{"formula": "AuPd₂Pt₉", "sg": "P4/mmm", "xc": "HSE", "DOS within ~0.4 eV of EF [states/eV per atom]": 1.016}
{"formula": "Ag5Cu4", "sg": "I4/mmm", "xc": "mBEEF", "DOS within ~0.4 eV of EF [states/eV per atom]": 0.293}
{"formula": "AuNb₃", "sg": "P4/mmm", "case": "cadmium dopant on a gold site, 1 in 8", "xc": "GGA-PBEsol", "DOS within ~0.4 eV of EF [states/eV per atom]": 0.882}
{"formula": "AgCa₂", "sg": "I4/mcm", "case": "neutral silver vacancy, 24-atom cell", "xc": "HSE", "DOS within ~0.4 eV of EF [states/eV per atom]": 0.636}
{"formula": "SnZr₂", "sg": "I4/mcm", "case": "neutral boron at an interstitial site, 24-atom cell", "xc": "GGA-PBEsol", "DOS within ~0.4 eV of EF [states/eV per atom]": 0.614}
{"formula": "Rh₃S₈", "sg": "R3̄", "xc": "HSE", "DOS within ~0.4 eV of EF [states/eV per atom]": 0.258}
{"formula": "GaZn₂Ag", "sg": "R3m", "case": "indium dopant on a zinc site (site 1 of 2), 5.56% In", "xc": "HISS", "DOS within ~0.4 eV of EF [states/eV per atom]": 0.237}
{"formula": "ZnAgYLa", "sg": "F4̄3m", "case": "nickel dopant on a silver site, 1 in 8", "xc": "r²SCAN", "DOS within ~0.4 eV of EF [states/eV per atom]": 0.851}
{"formula": "Pt₂TiSSe₅", "sg": "P3m1", "case": "neutral platinum vacancy (next to 6 Se), 36-atom cell", "xc": "HSE06+D3(BJ)", "DOS within ~0.4 eV of EF [states/eV per atom]": 0.150}
{"formula": "Hf₃Ge₂", "sg": "P4/mbm", "case": "magnesium dopant on a germanium site, 1 in 12", "xc": "vdW-DF-cx", "DOS within ~0.4 eV of EF [states/eV per atom]": 0.706}
{"formula": "WGe₂", "sg": "I4/mmm", "case": "tantalum dopant on a tungsten site, 1 in 9", "xc": "HSE", "DOS within ~0.4 eV of EF [states/eV per atom]": 0.197}
{"formula": "TiZr₄Hf₃N₈", "sg": "R3̄m", "xc": "r²SCAN+SOC", "DOS within ~0.4 eV of EF [states/eV per atom]": 0.332}
{"formula": "beta-MoB", "sg": "Cmcm", "xc": "r²SCAN+SOC", "DOS within ~0.4 eV of EF [states/eV per atom]": 0.412}
{"formula": "MnP-type PdSi", "sg": "Pnma", "case": "manganese dopant on a palladium site, 1 in 16", "xc": "HSE", "DOS within ~0.4 eV of EF [states/eV per atom]": 0.211}
{"formula": "BaCaCu2Si2", "sg": "P-3m1", "case": "neutral Ca vacancy, 24-atom cell", "xc": "optPBE-vdW", "remark": "doubtful: the average over energy may be far from the value at the Fermi level itself, and can even change the other way", "DOS within ~0.4 eV of EF [states/eV per atom]": 0.660}
{"formula": "CuAl2-type Ta2Ni", "sg": "I4/mcm", "case": "Ag substituting for Ni, 1 in 8", "xc": "HSE", "DOS within ~0.4 eV of EF [states/eV per atom]": 0.661}
{"formula": "AuSc₄SeS₂", "sg": "P2/m", "case": "neutral selenium vacancy, 32-atom cell", "xc": "HSE", "DOS within ~0.4 eV of EF [states/eV per atom]": 0.467}
{"formula": "Sn₄AsSeS₂", "sg": "P2/m", "xc": "GGA-PBEsol", "DOS within ~0.4 eV of EF [states/eV per atom]": 0.379}
{"formula": "ZnAu₄Sr₂Ge₃", "sg": "P4̄m2", "case": "neutral carbon at an interstitial site, 30-atom cell", "xc": "r²SCAN+D3(BJ)-ATM", "DOS within ~0.4 eV of EF [states/eV per atom]": 0.368}
{"formula": "TaIrSi", "sg": "Pnma", "case": "neutral Ir vacancy, 24-atom cell", "xc": "HSE", "DOS within ~0.4 eV of EF [states/eV per atom]": 0.264}
{"formula": "Ga₂Al₂Se₃S₂", "sg": "Cm", "xc": "MS0", "DOS within ~0.4 eV of EF [states/eV per atom]": 0.200}
{"formula": "HgRbCsF₆", "sg": "P3m1", "case": "neutral hydrogen at an interstitial site, 27-atom cell", "xc": "HSE", "remark": "doubtful: the cells may differ in a second way, such as a distortion that only some of them made, so their differences needn't come from the stated change", "DOS within ~0.4 eV of EF [states/eV per atom]": 0.285}
{"formula": "Co₄NbTi", "sg": "C2/m", "case": "neutral nitrogen at an interstitial site, 36-atom cell", "xc": "GGA-PBEsol", "DOS within ~0.4 eV of EF [states/eV per atom]": 1.227}
{"formula": "Sn₂Rh", "sg": "I4/mcm", "xc": "HSE", "DOS within ~0.4 eV of EF [states/eV per atom]": 0.290}
{"formula": "FeMnSi₂", "sg": "Fm3̄m", "case": "gallium dopant on a silicon site, 1 in 16", "xc": "HSE", "DOS within ~0.4 eV of EF [states/eV per atom]": 0.599}
{"formula": "Ti₅ZrC₆", "sg": "P4/mmm", "case": "neutral carbon vacancy (site 3 of 4), 48-atom cell", "xc": "HSE", "DOS within ~0.4 eV of EF [states/eV per atom]": 0.128}
{"formula": "Sn5Te7", "sg": "P-3m1", "case": "Bi substituting for Sn (site 2 of 3), 1 in 15", "xc": "r²SCAN+rVV10", "DOS within ~0.4 eV of EF [states/eV per atom]": 0.468}
{"formula": "Pd₂LaBaSb₂", "sg": "P3̄m1", "case": "neutral antisite palladium on the lanthanum sublattice, 24-atom cell", "xc": "HSE", "remark": "doubtful", "DOS within ~0.4 eV of EF [states/eV per atom]": 0.410}
{"formula": "MoW₂Ta₂S₁₀", "sg": "Cm", "xc": "r²SCAN+SOC", "DOS within ~0.4 eV of EF [states/eV per atom]": 0.215}
{"formula": "GeSi₇", "sg": "R3̄m", "case": "under +0.8% of biaxial strain in the (0001) plane ({111} on the underlying cubic axes)", "xc": "GGA-PBEsol", "DOS within ~0.4 eV of EF [states/eV per atom]": 0.462}
{"formula": "Al4NAs3", "sg": "C2", "xc": "AM05", "DOS within ~0.4 eV of EF [states/eV per atom]": 0.147}
{"formula": "Zr₂Al₄C₅", "sg": "R3̄m", "xc": "DFT-LDA", "DOS within ~0.4 eV of EF [states/eV per atom]": 0.171}